Calculated properties

DD-PBE0 on HSE06 geometries gives a complex of hydrogen in an interstitial position and nitrogen in an interstitial position (Hᵢ–Nᵢ) in baddeleyite-type hafnium(IV) oxide (charge -1, spin 1/2, about C1 symmetry, nucleus: Hf with 7 O at 2.05 to 2.33 Å and 1 N at 2.28 Å, 2.28 Å from the atom with the most spin) (remark: this charge is never the stable one) a spin-up minus spin-down electron count in the atom's Voronoi cell of 0.006 electrons. HISS predicts that interstitial H near the interface of amorphous HfO2 on amorphous InGaZnO4 (5.8 Å into the amorphous InGaZnO4 from interface 2, bonded to 1 O at charge +1, bonded to 1 O at charge -1, Fermi level at the VBM of amorphous InGaZnO4, against H2 molecules) (remark: one site in one model; not checked against measurements) has a formation energy of the +1 charge state of -3.98 eV.